Simulation summary

PBEsol on HSE06 geometries gives Be on Al's site next to C on N's site in wurtzite AlN in P63mc (charge +1, spin 1/2, about Cs symmetry, nucleus: Al with 3 N at 1.86 to 1.88 Å and 1 C at 1.94 Å, 1.94 Å from the atom with the most spin) (remark: this charge is never the stable one) a ²⁷Al quadrupolar coupling constant of 3.79 MHz and an atomic spin population (Voronoi partitioning) of 0.010 electrons.
r2SCAN on HSE06 geometries predicts that Si_Al–Ga_Al in corundum (Al2O3) (charge 0, spin 1/2, about C3 symmetry, nucleus: Al with 6 O at 1.83 to 2.00 Å, 3.77 Å from the atom with the most spin, mean of 3 alike) (remark: this charge is never the stable one; the sign means little, as η is near 1) has a ²⁷Al quadrupolar coupling constant of -3.11 MHz.